First-principles data

compound & space group & system & functional & remark & width-normalised ballistic conductance for a chemical potential shift of -0.2 eV [G₀/nm] & width-normalised ballistic conductance for a chemical potential shift of -0.1 eV [G₀/nm] & width-normalised ballistic conductance for a chemical potential shift of +0.1 eV [G₀/nm] & width-normalised ballistic conductance for a chemical potential shift of +0.2 eV [G₀/nm] \\
\hline
tetragonal TaP & I41md & unsupported (112) film with a thickness of 3.04 nm, made, Ta-terminated upper face, dissimilar lower face, 28 atomic layers, I ∥ [11-1] at 300 K & PBEsol on rescaled r²SCAN geometries & not checked against measurements; functionals differ widely on its moments & 4.13 & 4.36 & 4.30 & 5.42 \\